1. HfTa2Mo2C5 (C2/m): GGA-PBE a-axis length 10.55 Å, b 3.142 Å, cell parameter along the c axis 7.738 Å
2. silver copper tin antimonide (Ag<sub>10</sub>Cu<sub>2</sub>Sn<sub>3</sub>Sb) (Pm, monoclinic): r²SCAN a-axis length 6.019 Å, b 4.708 Å, cell parameter along the c axis 10.28 Å